{"formula": "Ag2ZnSnS4", "sg": "I-42m", "xc": "ensemble Monte Carlo (on r2SCAN's valleys corrected by HSE06)", "drop in electron drift velocity from its peak to its value at twice the peak field [%]": 24, "maximum of the electron velocity–field curve [10⁷ cm/s]": 1.67, "applied field needed to bring electrons to 90% of their highest drift velocity [kV/cm]": 30, "Monte Carlo electron mobility along the field [cm²/(V s)]": 780, "electron peak-velocity field [kV/cm]": 43, "average electron energy at 100 kV/cm [eV]": 0.518}
{"formula": "hexagonal Sc₁₀Ge₃As₃", "sg": "#189", "xc": "r2SCAN", "lowest principal value of ρe-ph at room temperature from r2SCAN with any correction for spin-orbit interaction [micro-ohm cm]": 77.19}
{"formula": "monoclinic Sc₄ZrO", "sg": "#15", "xc": "r2SCAN", "shear elastic modulus [GPa]": 48, "elastic modulus [GPa]": 120}
{"formula": "FePd8", "sg": "I4/mmm", "case": "(110) surface", "xc": "r2SCAN", "E_surf [J m⁻²]": 1.67}
{"formula": "cubic CaSc₃AsSe₃", "sg": "#221", "xc": "PBEsol", "shear elastic modulus [GPa]": 52, "elastic modulus [GPa]": 128}
{"formula": "tetragonal MgHgSi₂P₄", "sg": "#82", "xc": "r2SCAN", "lattice thermal conductivity along the a axis at room temperature from the Boltzmann transport equation with r2SCAN [W/m-K]": 7.29, "b-axis κl at room temperature obtained by solving the BTE with the r²SCAN functional [W/m-K]": 7.29, "lattice contribution to the c-axis thermal conductivity at room temperature from Boltzmann transport theory at the r2SCAN level [W/m-K]": 7.21, "cutoff MFP giving half of the total lattice thermal conductivity at room temperature by the BTE with the r2SCAN meta-GGA [nm]": 207.0, "isotopically pure average lattice thermal conductivity at room temperature (r2SCAN, BTE) [W/m-K]": 7.36, "four-phonon scattering fraction for heat-carrying modes at room temperature from the Boltzmann transport equation with r2SCAN [%]": 14.2}
{"formula": "monoclinic Lu₄B₃C₄", "sg": "#12", "xc": "r2SCAN, for the best-conducting or the mean polarisation", "remark": "above a zero of ε1 at 1.69 eV that is too damped to count", "energy ħω_pl of the lowest plasma resonance (highest-conductivity or mean polarisation) [eV]": 18.86}
{"formula": "rhombohedral Bi₂MgTiO₆", "sg": "#146", "xc": "Boltzmann equation in r2SCAN", "fractional contribution of intermode tunnelling to κph at room temperature from the phonon Boltzmann equation in r2SCAN [%]": 24.39, "ratio of largest to smallest principal lattice thermal conductivity at room temperature from the phonon Boltzmann equation at the r²SCAN level": 1.04, "lattice thermal conductivity along the least conductive direction at room temperature (r2SCAN) [W/m-K]": 2.40, "average frequency-normalised phonon linewidth at room temperature (Boltzmann transport, r2SCAN) [%]": 5.49, "BTE-calculated mean phonon thermal conductivity κph at room temperature using the r²SCAN functional [W/m-K]": 2.47}
{"formula": "trigonal ZrGe₂O₆", "sg": "#162", "xc": "r2SCAN, of the electrons alone, at long wavelengths", "refractive index anisotropy (Δn)": 0.003, "optical refractive index": 2.070}
{"formula": "Ca6Al2O", "sg": "C2/m", "case": "(111) surface", "xc": "r2SCAN", "remark": "perhaps lowered by a distortion", "E_surf [J m⁻²]": 0.60}
{"formula": "Ba3RhZn2", "sg": "Pnma", "xc": "r2SCAN, with independent particles", "film k at 193 nm": 1.16, "n (film, λ = 193 nm)": 0.95}
{"formula": "orthorhombic TlTeF₅", "sg": "#62", "xc": "DD-r2SCANH with spin-orbit coupling", "bandgap difference (lowest direct − fundamental, DD-r2SCANH) [eV]": 0.29}
{"formula": "Mg3HgO4", "sg": "Pmn21", "xc": "phonons at Γ and the response to a field (r2SCAN)", "static dielectric constant εs (AMSET input)": 8.4, "effective phonon energy for polar optical scattering [meV]": 59}
{"formula": "orthorhombic NaLuTi₂O₆", "sg": "#31", "xc": "r2SCAN", "theoretical band gap [eV]": 2.93}
{"formula": "monoclinic Sr₅Ti₂N₆ (110)", "sg": "#15", "xc": "r2SCAN+rVV10", "E_surf [J m⁻²]": 1.11}
{"formula": "Cu2HgSiTe2Se2", "sg": "Fmm2", "case": "temperature: 300", "xc": "HSE06", "HSE06 BTE lattice thermal conductivity κL in the best-conducting direction at room temperature [W/m-K]": 1.09, "HSE06-BTE average κ_lat at room temperature with no isotope scattering [W/m-K]": 0.99, "four-phonon scattering rate normalized to the total rate for heat-carrying phonons at room temperature (BTE at the HSE06 level) [%]": 32.0, "κ-weighted median phonon MFP (HSE06, BTE, 300 K) [nm]": 27.1, "κL along a at room temperature (HSE06, BTE) [W/m-K]": 1.01, "bb component of the lattice thermal conductivity tensor at room temperature (BTE with HSE06 force constants) [W/m-K]": 1.09}